{"compound": "hexagonal TaNbMo2Co12", "space_group": "#187", "system": "(0001)-plane biaxial strain: +1%, cell clamped out of plane", "method": "GGA-PBE", "mean distance to the nearest neighbour [Å]": 2.507, "shortest distance from Ta to its first shell of neighbours [Å]": 2.592, "longest distance from Ta to its first shell of neighbours [Å]": 2.593}
{"compound": "monoclinic LaScO3 (lanthanum scandate)", "space_group": "#12", "system": "at p = 12 GPa", "method": "DFT-LDA", "hole mass (harmonic mean over directions) [m_e]": 2.242}